Relaxed structures from a DFT study of these cases:
- a 2-atom Au cluster on α-cristobalite SiO2(101) with 2.4 OSiMe3 and 2.4 OH per nm²
- a single Au adatom on α-cristobalite SiO2(101) with 2.4 OSiMe3 and 2.4 OH per nm²
- a 3-atom Au cluster on α-cristobalite SiO2(101) with 2.4 OSiMe3 and 2.4 OH per nm²
- a 4-atom Au cluster on α-cristobalite SiO2(101) with 2.4 OSiMe3 and 2.4 OH per nm²
- a 5-atom Au cluster on α-cristobalite SiO2(101) with 2.4 OSiMe3 and 2.4 OH per nm²
- a 6-atom Au cluster on α-cristobalite SiO2(101) with 2.4 OSiMe3 and 2.4 OH per nm²

They can include metastable forms and reference structures, such as a clean host or a free molecule. Learned potentials proposed many of the starting structures, and made any amorphous part.

A slab (Au5C12H48O64Si36, net moment 1 μB), relaxed in r2SCAN+rVV10 with the first 40 atoms held:
165
Lattice="12.8567 0 0 -2.0524 12.6918 0 0 0 30.6" pbc="T T F"
H 7.08 2.814 2
H 3.353 5.987 2
H -0.375 9.16 2
H 8.755 12.333 2
H 1.73 0.184 2.474
H 10.859 3.357 2.474
H 7.132 6.53 2.474
H 3.405 9.703 2.474
O 5.86 1.102 3.332
O 2.133 4.275 3.332
O 11.262 7.448 3.332
O 7.535 10.621 3.332
Si 6.589 2.542 3.355
Si 2.862 5.715 3.355
Si -0.866 8.888 3.355
Si 8.264 12.061 3.355
Si 2.254 0.294 3.843
O 9.266 0.518 3.774
Si 11.383 3.467 3.843
O 5.539 3.691 3.774
Si 7.656 6.64 3.843
O 1.812 6.864 3.774
Si 3.929 9.813 3.843
O 10.942 10.037 3.774
O 0 2.816 3.898
O 9.129 5.989 3.898
O 5.402 9.162 3.898
O 1.675 12.335 3.898
Si 5.232 0.017 4.345
O 2.383 1.84 4.29
Si 1.505 3.19 4.345
O 11.512 5.013 4.29
Si 10.634 6.363 4.345
O 7.785 8.186 4.29
Si 6.907 9.536 4.345
O 4.058 11.358 4.29
O 7.806 2.577 4.414
O 4.078 5.75 4.414
O 0.351 8.923 4.414
O 9.48 12.096 4.414
Si 9.101 1.722 4.834
Si 5.377 4.891 4.846
Si 1.649 8.066 4.836
O 10.411 2.668 4.869
O 6.68 5.847 4.866
O 2.955 9.018 4.867
Si 10.783 11.233 4.862
O -0.776 12.198 4.866
O 5.261 0.669 5.822
O 1.526 3.804 5.847
O 10.665 7.004 5.827
O 6.926 10.16 5.842
O 8.851 1.119 6.305
O 5.184 4.287 6.328
O 1.43 7.459 6.311
O 10.66 10.63 6.36
O 2.078 11.468 7.205
Si 4.789 0.257 7.306
O 0.414 1.972 7.341
O 9.577 5.12 7.257
Si 10.225 6.602 7.329
O 5.824 8.271 7.272
Si 6.476 9.748 7.339
Si 1.103 3.437 7.364
O 11.051 0.566 7.639
Si 9.563 1.18 7.746
O 7.371 3.756 7.744
O 3.63 6.889 7.68
Si 5.865 4.333 7.793
Si 2.149 7.522 7.752
O 3.697 1.294 7.87
O 0.017 4.484 7.938
O 9.123 7.643 7.881
Si -1.621 10.707 7.878
O 5.367 10.781 7.912
O -0.099 10.154 7.984
O 6.06 0.28 8.297
Si 12.494 0.914 8.271
O 9.702 2.695 8.294
O 2.38 3.483 8.345
Si 8.866 4.081 8.275
O 5.949 5.855 8.345
O 11.507 6.667 8.301
Si 5.099 7.224 8.272
O 2.288 9.059 8.252
O 7.73 9.809 8.346
Si 1.454 10.439 8.281
O -1.572 12.245 8.379
O 8.676 0.293 8.754
O 4.979 3.431 8.784
O 1.251 6.688 8.785
O 10.301 9.815 8.835
Si 5.267 12.112 8.83
Si 3.612 2.567 8.871
Si -0.105 5.805 8.87
Si 8.961 8.906 8.889
O 12.325 1.484 9.802
O 8.912 4.629 9.795
O 5.042 7.786 9.791
O 1.632 11.109 9.776
H 12.009 2.38 9.961
H 8.387 5.395 10.043
H 4.727 8.678 9.959
H 2.519 11.188 10.151
O 3.387 2.084 10.38
O -0.321 5.407 10.408
O 8.661 8.381 10.365
H -0.229 8.494 10.448
O 5.008 11.726 10.374
H 7.629 2.157 10.614
H 10.965 8.06 10.847
H 5.936 1.793 10.962
H 3.856 5.082 11.089
H 9.797 0.367 11.19
H 6.797 6.057 11.236
C -0.874 8.078 11.23
H 6.296 9.862 11.269
C 6.952 1.721 11.353
H 0.94 3.701 11.402
H 2.147 6.95 11.519
Au 0.11 11.422 11.501
H 5.257 4.149 11.622
Au 10.626 12.688 11.643
Si 5.381 12.655 11.738
C 4.212 4.377 11.845
Si -0.253 6.413 11.758
Si 3.213 2.802 11.882
Si 7.994 8.135 11.868
H 8.343 5.648 12.04
C 7.504 6.345 12.021
H -0.841 8.777 12.071
C 6.463 9.174 12.098
C 7.221 12.633 12.051
H 0.895 2.118 12.211
H 7.015 2.345 12.249
C 1.406 3.09 12.175
H 5.578 8.543 12.2
H 7.637 11.644 12.241
C 1.497 6.641 12.342
H 10.517 5.488 12.702
H 4.182 4.89 12.81
H 1.931 5.759 12.809
H 9.504 0.567 12.918
H 3.319 11.904 12.882
C 11.547 5.592 13.046
H 6.969 6.218 12.968
H 9.595 9.624 13.01
H 6.558 9.768 13.008
H 3.369 0.669 13.118
H 1.247 3.574 13.142
H 1.5 7.455 13.079
C 4.388 11.914 13.119
H 4.913 1.535 13.194
C 3.832 1.658 13.202
H 10.091 7.945 13.216
C 9.225 8.603 13.172
H 11.924 4.592 13.271
H 4.686 10.884 13.314
Au -1.425 11.312 13.645
Au 1.134 10.191 13.672
H 11.54 6.166 13.977
H 4.506 12.479 14.047
H 3.55 2.06 14.18
H 8.741 8.585 14.153
Au -0.559 9.969 15.678

A slab (Au5C12H48O64Si36, net moment 1 μB), relaxed in r2SCAN+rVV10 with the first 40 atoms held:
165
Lattice="12.8567 0 0 -2.0524 12.6918 0 0 0 30.6" pbc="T T F"
H 7.08 2.814 2
H 3.353 5.987 2
H -0.375 9.16 2
H 8.755 12.333 2
H 1.73 0.184 2.474
H 10.859 3.357 2.474
H 7.132 6.53 2.474
H 3.405 9.703 2.474
O 5.86 1.102 3.332
O 2.133 4.275 3.332
O 11.262 7.448 3.332
O 7.535 10.621 3.332
Si 6.589 2.542 3.355
Si 2.862 5.715 3.355
Si -0.866 8.888 3.355
Si 8.264 12.061 3.355
Si 2.254 0.294 3.843
O 9.266 0.518 3.774
Si 11.383 3.467 3.843
O 5.539 3.691 3.774
Si 7.656 6.64 3.843
O 1.812 6.864 3.774
Si 3.929 9.813 3.843
O 10.942 10.037 3.774
O 0 2.816 3.898
O 9.129 5.989 3.898
O 5.402 9.162 3.898
O 1.675 12.335 3.898
Si 5.232 0.017 4.345
O 2.383 1.84 4.29
Si 1.505 3.19 4.345
O 11.512 5.013 4.29
Si 10.634 6.363 4.345
O 7.785 8.186 4.29
Si 6.907 9.536 4.345
O 4.058 11.358 4.29
O 7.806 2.577 4.414
O 4.078 5.75 4.414
O 0.351 8.923 4.414
O 9.48 12.096 4.414
Si 9.102 1.716 4.837
Si 5.373 4.886 4.848
Si 1.656 8.07 4.839
Si 10.779 11.241 4.838
O 10.408 2.67 4.866
O 6.678 5.843 4.867
O 2.956 9.024 4.863
O -0.772 12.192 4.866
O 5.298 0.65 5.832
O 10.655 7.041 5.822
O 1.5 3.798 5.859
O 6.929 10.126 5.854
O 8.908 1.065 6.298
O 5.145 4.248 6.31
O 1.506 7.475 6.326
O 10.575 10.641 6.318
O 9.496 5.1 7.027
O 2.2 11.402 7.215
Si 4.867 0.203 7.321
O 0.453 1.873 7.27
Si 10.178 6.545 7.288
Si 1.102 3.347 7.364
O 5.871 8.27 7.385
Si 6.528 9.741 7.374
O 11.094 0.532 7.731
Si 9.613 1.17 7.745
O 7.34 3.635 7.654
O -0.05 10.109 7.661
Si 5.853 4.266 7.764
O 3.668 6.931 7.821
Si 2.176 7.528 7.794
Si -1.555 10.673 7.756
O 3.73 1.203 7.881
O 5.473 10.816 7.946
O 0.009 4.342 8.038
O 9.124 7.567 7.971
Si 8.84 4.062 8.087
O 9.737 2.719 8.186
O 6.121 0.274 8.332
Si 12.572 0.86 8.298
O 2.384 3.392 8.341
O 5.977 5.785 8.284
O 11.457 6.513 8.271
O 7.841 9.817 8.318
Si 1.424 10.43 8.252
Si 5.178 7.185 8.368
O 2.214 9.033 8.385
O -1.485 12.176 8.354
O 1.229 6.606 8.716
O 10.451 9.727 8.743
O 8.718 0.351 8.801
O 4.969 3.376 8.78
Si -0.116 5.735 8.836
Si 3.619 2.49 8.864
Si 9.064 8.915 8.856
Si 5.336 12.123 8.881
O 8.896 4.896 9.454
O 1.373 11.1 9.731
O 12.588 1.439 9.806
H 0.917 11.944 9.817
O 5.219 7.749 9.883
H -0.113 8.586 9.978
H 11.933 2.079 10.137
H 8.706 4.494 10.322
O 3.381 1.964 10.358
O 5.152 11.72 10.426
H 8.372 11.813 10.399
O -0.282 5.559 10.467
O 8.841 8.632 10.456
H 7.36 1.952 10.625
H 5.42 7.109 10.589
H 5.61 1.784 10.745
H 10.055 11.351 10.678
H 0.933 3.413 11.029
H 2.598 5.964 11.015
H 11.345 8.315 11.012
C -0.422 8.352 10.997
H 2.525 7.714 11.142
C 9.065 11.4 11.135
H 1.142 0.068 11.269
C 6.541 1.641 11.285
Au 11.199 4.035 11.367
H 6.125 9.829 11.501
Si 0.294 6.746 11.582
Au 8.264 6.688 11.556
C 2.16 6.785 11.587
H -0.092 9.182 11.629
Si 8.594 9.712 11.757
Si 4.803 12.58 11.803
Si 2.681 1.905 11.864
C 1.43 3.263 11.987
H 2.59 11.526 12
H 9.152 12.109 11.966
C 1.872 0.238 12.063
H 6.544 2.332 12.131
H 0.531 12.103 12.08
H 9.242 0.076 12.285
Au 9.993 2.004 12.253
H 1.904 4.2 12.284
Au 6.16 5.236 12.251
C 6.823 9.476 12.261
H 6.628 8.409 12.421
Au 8.718 4.337 12.502
H 2.557 6.723 12.604
C 3.468 11.605 12.643
H 0.663 3.017 12.727
H 3.846 10.59 12.797
C 8.345 0.032 12.942
H 1.327 0.216 13.011
H 4.465 3.155 13.019
H 10.768 9.503 12.956
C 3.933 2.213 13.202
H 11.362 6.244 13.225
C -0.403 6.298 13.244
C 9.725 9.27 13.168
H 6.611 9.973 13.208
H 4.67 1.422 13.326
H 9.651 8.216 13.446
H 8.224 0.962 13.516
H -0.018 5.351 13.626
H 3.169 12.003 13.614
H 6.488 11.926 13.655
H -0.122 7.083 13.955
H 9.421 9.861 14.038
H 3.394 2.321 14.149

A slab (Au5C12H48O64Si36, net moment 1 μB), relaxed in r2SCAN+rVV10 with the first 40 atoms held:
165
Lattice="12.8567 0 0 -2.0524 12.6918 0 0 0 30.6" pbc="T T F"
H 7.08 2.814 2
H 3.353 5.987 2
H -0.375 9.16 2
H 8.755 12.333 2
H 1.73 0.184 2.474
H 10.859 3.357 2.474
H 7.132 6.53 2.474
H 3.405 9.703 2.474
O 5.86 1.102 3.332
O 2.133 4.275 3.332
O 11.262 7.448 3.332
O 7.535 10.621 3.332
Si 6.589 2.542 3.355
Si 2.862 5.715 3.355
Si -0.866 8.888 3.355
Si 8.264 12.061 3.355
Si 2.254 0.294 3.843
O 9.266 0.518 3.774
Si 11.383 3.467 3.843
O 5.539 3.691 3.774
Si 7.656 6.64 3.843
O 1.812 6.864 3.774
Si 3.929 9.813 3.843
O 10.942 10.037 3.774
O 0 2.816 3.898
O 9.129 5.989 3.898
O 5.402 9.162 3.898
O 1.675 12.335 3.898
Si 5.232 0.017 4.345
O 2.383 1.84 4.29
Si 1.505 3.19 4.345
O 11.512 5.013 4.29
Si 10.634 6.363 4.345
O 7.785 8.186 4.29
Si 6.907 9.536 4.345
O 4.058 11.358 4.29
O 7.806 2.577 4.414
O 4.078 5.75 4.414
O 0.351 8.923 4.414
O 9.48 12.096 4.414
Si 9.104 1.717 4.842
Si 5.382 4.894 4.848
Si 1.647 8.066 4.838
Si 10.775 11.236 4.842
O 10.407 2.672 4.867
O 6.681 5.854 4.863
O 2.954 9.017 4.867
O -0.774 12.186 4.868
O 5.241 0.655 5.835
O 1.545 3.828 5.835
O 10.673 7.006 5.824
O 6.92 10.169 5.843
O 8.914 1.077 6.311
O 5.25 4.302 6.342
O 1.423 7.461 6.315
O 10.551 10.616 6.318
O 0.464 1.924 7.213
O 2.12 11.428 7.234
Si 4.819 0.215 7.331
Si 1.116 3.4 7.337
O 9.633 5.104 7.275
Si 10.262 6.591 7.327
O 5.889 8.254 7.273
Si 6.517 9.74 7.347
O 3.646 6.929 7.637
O 11.12 0.52 7.719
O -0.108 10.055 7.684
Si 9.628 1.135 7.758
Si 5.897 4.36 7.824
Si 2.153 7.521 7.75
Si -1.595 10.678 7.762
O 7.418 3.829 7.867
O 0.039 4.448 7.933
O 9.167 7.637 7.882
O 3.724 1.214 7.966
O 5.413 10.738 7.99
Si 12.607 0.904 8.248
Si 1.375 10.398 8.236
O 6.124 0.27 8.279
O 9.738 2.66 8.259
O 2.403 3.436 8.314
Si 8.949 4.066 8.313
O 11.562 6.671 8.275
Si 5.097 7.256 8.273
O 2.251 9.042 8.294
O 7.799 9.812 8.325
O -1.463 12.203 8.286
O 5.901 5.868 8.409
O 8.725 0.255 8.773
O 5.012 3.392 8.752
Si -0.072 5.778 8.844
O 1.301 6.632 8.786
O 10.384 9.799 8.812
Si 3.636 2.552 8.874
Si 9.016 8.903 8.874
Si 5.297 12.095 8.869
O -0.211 1.692 9.654
O 1.337 10.98 9.745
O 9.047 4.642 9.829
O 4.99 7.896 9.761
H 4.659 8.796 9.836
H 0.629 11.588 10.001
H 9.847 4.408 10.311
H 12.231 1.3 10.438
O 3.43 2.184 10.43
O -0.352 5.438 10.392
O 8.778 8.429 10.377
O 5.015 11.746 10.42
H 6.348 2.115 10.478
H 3.477 5.32 10.526
H -0.14 8.501 10.539
H 11.003 8.148 10.852
H 8.01 1.82 10.999
Au 8.462 12.163 11.025
H 5.014 4.654 11.085
H 6.728 6.224 11.051
Au 10.856 10.924 11.155
C 6.957 1.745 11.306
H 0.76 3.652 11.286
C -0.852 8.113 11.274
H 6.567 10.101 11.26
C 3.969 4.812 11.361
H 4.159 0.135 11.458
Si 4.56 12.656 11.743
Si 3.177 3.174 11.756
Si -0.351 6.385 11.765
H 2.037 6.994 11.791
Si 8.016 8.158 11.832
H 8.17 5.658 11.882
C 7.389 6.415 11.898
H 2.62 11.17 11.924
C 6.599 9.341 12.045
H 1.051 2.133 12.126
C 1.353 3.19 12.072
H 5.636 8.826 12.051
C 2.761 12.237 12.111
H 6.823 2.422 12.152
H 3.954 5.491 12.214
H -0.81 8.768 12.152
Au 10.33 1.686 12.509
H 10.302 5.561 12.549
C 1.331 6.601 12.527
Au 0.028 12.091 12.452
Au 12.525 0.326 12.734
H 6.801 6.288 12.813
C 11.33 5.512 12.914
H 1.103 3.638 13.035
H 11.611 4.455 12.976
H 1.756 5.701 12.963
H 6.713 9.864 12.993
H 4.995 2.225 13.234
H 10.089 7.841 13.217
C 9.223 8.499 13.21
H 9.58 9.534 13.169
H 6.565 12.202 13.173
H 2.575 12.464 13.164
C 3.942 2.49 13.314
H 1.237 7.348 13.321
C 5.479 12.211 13.295
H 3.388 1.621 13.681
H 5.16 11.248 13.697
H 11.341 5.922 13.927
H 7.292 0.286 14.039
H 3.855 3.269 14.078
H 8.7 8.371 14.164

A slab (Au5C12H48O64Si36, net moment 1 μB), relaxed in PBEsol with the first 40 atoms held:
165
Lattice="12.8567 0 0 -2.0524 12.6918 0 0 0 30.6" pbc="T T F"
H 7.08 2.814 2
H 3.353 5.987 2
H -0.375 9.16 2
H 8.755 12.333 2
H 1.73 0.184 2.474
H 10.859 3.357 2.474
H 7.132 6.53 2.474
H 3.405 9.703 2.474
O 5.86 1.102 3.332
O 2.133 4.275 3.332
O 11.262 7.448 3.332
O 7.535 10.621 3.332
Si 6.589 2.542 3.355
Si 2.862 5.715 3.355
Si -0.866 8.888 3.355
Si 8.264 12.061 3.355
Si 2.254 0.294 3.843
O 9.266 0.518 3.774
Si 11.383 3.467 3.843
O 5.539 3.691 3.774
Si 7.656 6.64 3.843
O 1.812 6.864 3.774
Si 3.929 9.813 3.843
O 10.942 10.037 3.774
O 0 2.816 3.898
O 9.129 5.989 3.898
O 5.402 9.162 3.898
O 1.675 12.335 3.898
Si 5.232 0.017 4.345
O 2.383 1.84 4.29
Si 1.505 3.19 4.345
O 11.512 5.013 4.29
Si 10.634 6.363 4.345
O 7.785 8.186 4.29
Si 6.907 9.536 4.345
O 4.058 11.358 4.29
O 7.806 2.577 4.414
O 4.078 5.75 4.414
O 0.351 8.923 4.414
O 9.48 12.096 4.414
Si 1.646 8.065 4.845
Si 9.107 1.715 4.852
O 10.413 2.673 4.884
Si 5.385 4.893 4.861
O 6.687 5.855 4.881
O 2.96 9.014 4.886
Si 10.781 11.235 4.86
O -0.767 12.192 4.883
O 10.674 7.015 5.828
O 5.237 0.632 5.855
O 1.527 3.799 5.86
O 6.931 10.158 5.858
O 8.904 1.075 6.325
O 1.375 7.458 6.322
O 5.253 4.311 6.369
O 10.588 10.628 6.35
O 9.691 5.072 7.277
Si 10.269 6.584 7.335
O 5.847 8.249 7.261
O 2.125 11.439 7.335
Si 4.84 0.225 7.378
O 0.503 1.909 7.35
Si 1.139 3.396 7.389
Si 6.507 9.727 7.368
O 3.619 6.872 7.568
O 11.135 0.508 7.699
Si 2.144 7.51 7.742
Si 9.642 1.126 7.77
O -0.095 10.048 7.79
Si -1.599 10.665 7.829
O 7.441 3.866 7.886
Si 5.913 4.388 7.854
O 9.135 7.584 7.904
O 3.752 1.245 8.011
O 0.055 4.448 7.994
O 5.409 10.745 8.003
O 6.159 0.296 8.317
Si 12.586 0.881 8.345
O 9.755 2.651 8.287
O 2.449 3.486 8.344
Si 8.98 4.067 8.338
O 11.574 6.696 8.289
Si 5.041 7.254 8.258
O 2.303 9.029 8.294
Si 1.397 10.384 8.33
O 7.77 9.759 8.38
O -1.484 12.176 8.41
O 5.896 5.897 8.454
O 8.764 0.248 8.809
O 5.059 3.412 8.817
O 1.307 6.656 8.833
O 10.371 9.746 8.827
Si 3.668 2.584 8.925
Si -0.072 5.797 8.88
Si 9.011 8.857 8.908
Si 5.33 12.097 8.903
O 4.811 7.927 9.728
H 4.235 8.714 9.709
O 12.51 1.635 9.774
O 9.082 4.647 9.86
O 1.429 10.864 9.88
H 9.93 4.462 10.3
H 0.664 11.322 10.29
O -0.382 5.485 10.443
O 8.804 8.353 10.422
H 12.103 1.173 10.545
O 3.448 2.225 10.491
O 5.061 11.746 10.464
H 6.529 2.141 10.558
H 3.458 5.389 10.575
H -0.253 8.562 10.606
H 10.871 8.167 11.011
H 8.193 1.83 11.127
H 5.017 4.72 11.113
H 6.521 6.273 11.139
H 5.856 9.216 11.259
C 7.122 1.756 11.403
H 0.762 3.679 11.381
C 3.968 4.878 11.406
C -0.945 8.164 11.367
Au 8.97 11.674 11.445
H 4.351 0.227 11.496
H 8.05 5.611 11.745
H 2.015 7.096 11.729
Si 3.204 3.232 11.819
Si -0.361 6.427 11.823
H 7.085 10.389 11.823
Si 4.71 12.668 11.808
C 7.294 6.391 11.912
Si 7.991 8.11 11.865
Au -1.432 10.571 11.919
C 6.651 9.376 11.997
H 2.765 11.217 12.02
C 1.385 3.257 12.182
C 2.893 12.296 12.203
H 1.068 2.191 12.315
H 6.965 2.422 12.267
H 3.964 5.558 12.271
H -0.81 8.699 12.357
C 1.344 6.702 12.509
Au 0.515 12.267 12.641
Au 10.593 1.323 12.657
H 10.327 5.56 12.708
Au 0.101 0.287 12.83
H 1.799 5.796 12.927
H 6.82 6.224 12.894
C 11.383 5.543 13.024
H 6.218 9.37 13.01
H 1.168 3.768 13.134
H 11.696 4.487 13.093
H 5.092 2.32 13.232
H 6.732 12.259 13.222
H 1.282 7.457 13.311
C 9.149 8.382 13.306
H 9.584 9.4 13.269
H 2.767 12.568 13.269
C 4.029 2.57 13.36
H 9.968 7.654 13.376
C 5.635 12.201 13.351
H 5.375 11.204 13.735
H 3.497 1.684 13.753
H 11.442 5.981 14.034
H 7.407 0.254 14.117
H 3.958 3.358 14.13
H 8.557 8.31 14.236

A slab (Au5C12H48O64Si36, net moment 1 μB), relaxed in rev-vdW-DF2 with the first 40 atoms held:
165
Lattice="12.8567 0 0 -2.0524 12.6918 0 0 0 30.6" pbc="T T F"
H 7.08 2.814 2
H 3.353 5.987 2
H -0.375 9.16 2
H 8.755 12.333 2
H 1.73 0.184 2.474
H 10.859 3.357 2.474
H 7.132 6.53 2.474
H 3.405 9.703 2.474
O 5.86 1.102 3.332
O 2.133 4.275 3.332
O 11.262 7.448 3.332
O 7.535 10.621 3.332
Si 6.589 2.542 3.355
Si 2.862 5.715 3.355
Si -0.866 8.888 3.355
Si 8.264 12.061 3.355
Si 2.254 0.294 3.843
O 9.266 0.518 3.774
Si 11.383 3.467 3.843
O 5.539 3.691 3.774
Si 7.656 6.64 3.843
O 1.812 6.864 3.774
Si 3.929 9.813 3.843
O 10.942 10.037 3.774
O 0 2.816 3.898
O 9.129 5.989 3.898
O 5.402 9.162 3.898
O 1.675 12.335 3.898
Si 5.232 0.017 4.345
O 2.383 1.84 4.29
Si 1.505 3.19 4.345
O 11.512 5.013 4.29
Si 10.634 6.363 4.345
O 7.785 8.186 4.29
Si 6.907 9.536 4.345
O 4.058 11.358 4.29
O 7.806 2.577 4.414
O 4.078 5.75 4.414
O 0.351 8.923 4.414
O 9.48 12.096 4.414
Si 9.105 1.712 4.86
O 10.415 2.673 4.893
Si 5.383 4.89 4.867
O 6.689 5.854 4.89
Si 1.647 8.061 4.856
O 2.962 9.016 4.894
Si 10.776 11.231 4.86
O -0.766 12.186 4.895
O 5.243 0.658 5.847
O 1.543 3.835 5.849
O 10.673 7.015 5.835
O 6.928 10.176 5.854
O 8.905 1.057 6.333
O 1.4 7.445 6.336
O 10.536 10.6 6.342
O 5.242 4.283 6.366
O 0.451 1.928 7.242
O 2.096 11.425 7.247
O 9.622 5.109 7.295
Si 10.251 6.607 7.348
O 5.872 8.251 7.276
Si 4.799 0.222 7.351
Si 1.104 3.414 7.362
Si 6.497 9.749 7.362
O 3.641 6.878 7.636
O -0.118 10.001 7.713
O 11.122 0.473 7.754
Si 9.631 1.119 7.788
Si 2.152 7.501 7.773
Si -1.599 10.665 7.793
O 7.422 3.786 7.9
Si 5.9 4.344 7.857
O 9.144 7.659 7.901
O 3.684 1.226 7.974
O 0.006 4.459 7.957
O 5.373 10.752 7.987
O 6.093 0.291 8.332
Si 12.611 0.893 8.287
O 9.779 2.655 8.277
Si 8.959 4.055 8.347
O 11.546 6.7 8.322
Si 5.09 7.241 8.288
O 2.282 9.033 8.317
Si 1.371 10.38 8.263
O -1.421 12.199 8.311
O 2.384 3.465 8.363
O 5.931 5.865 8.439
O 7.761 9.83 8.379
O 8.713 0.262 8.826
O 5.006 3.391 8.808
O 1.3 6.632 8.84
Si 3.616 2.554 8.918
Si -0.091 5.785 8.894
Si 8.984 8.912 8.927
O 10.355 9.832 8.879
Si 5.274 12.096 8.907
O -0.217 1.668 9.714
O 4.948 7.888 9.782
H 4.567 8.781 9.837
O 1.324 10.954 9.786
O 9.047 4.626 9.876
H 0.607 11.571 10.029
H 9.889 4.46 10.335
O 8.751 8.424 10.436
H 12.214 1.235 10.486
O 3.411 2.159 10.479
O -0.375 5.441 10.453
O 5.002 11.716 10.463
H 6.29 2.107 10.589
H 3.508 5.326 10.62
H -0.121 8.541 10.571
H 11.013 8.178 10.889
H 7.981 1.82 11.067
H 5.042 4.612 11.168
H 6.805 6.122 11.158
Au 10.729 11.058 11.186
H 0.747 3.631 11.339
C -0.834 8.149 11.315
Au 8.394 12.443 11.287
C 6.932 1.724 11.396
C 3.993 4.787 11.449
H 4.126 0.085 11.527
H 6.559 10.129 11.465
Si 3.171 3.151 11.828
Si -0.322 6.426 11.824
H 2.097 6.993 11.776
Si 4.542 12.619 11.81
Si 8.007 8.142 11.917
H 8.271 5.636 12.021
C 7.453 6.364 12.011
H 5.587 8.723 11.962
H 2.612 11.106 11.97
C 1.34 3.183 12.145
C 6.53 9.258 12.136
H 1.02 2.126 12.245
H -0.797 8.819 12.19
C 2.738 12.18 12.174
H 6.811 2.379 12.271
H 3.992 5.452 12.324
C 1.388 6.65 12.544
Au -0.015 11.949 12.61
H 10.345 5.613 12.705
H 6.86 6.234 12.932
Au 12.534 0.292 13.036
Au 10.406 1.807 13.032
C 11.392 5.582 13.04
H 1.803 5.76 13.03
H 1.103 3.679 13.098
H 11.68 4.523 13.144
H 6.53 9.636 13.168
H 9.499 9.625 13.248
H 2.559 12.392 13.24
H 5.001 2.229 13.331
H 1.314 7.446 13.304
H 10.128 7.959 13.284
C 9.212 8.56 13.288
H 6.549 12.096 13.253
C 3.931 2.459 13.396
C 5.456 12.146 13.37
H 3.394 1.567 13.752
H 5.099 11.188 13.775
H 11.436 6.045 14.038
H 7.294 0.237 14.118
H 3.808 3.239 14.167
H 8.704 8.392 14.253
